Computed values

PBE predicts that the (10-11) surface plane of hexagonal NbCo<sub>6</sub>Ge<sub>6</sub> in #191 (3.7 Å slab) (remark: doubtful: it includes the strain energy of another functional's geometry) has a surface energy of 1.7 J/m2.
PBEsol gives the (11-20) surface plane of trigonal AuPdSn<sub>2</sub> in #164 (4.2 Å slab) (remark: doubtful: it includes the strain energy of another functional's geometry) a surface energy of 0.8 J/m2.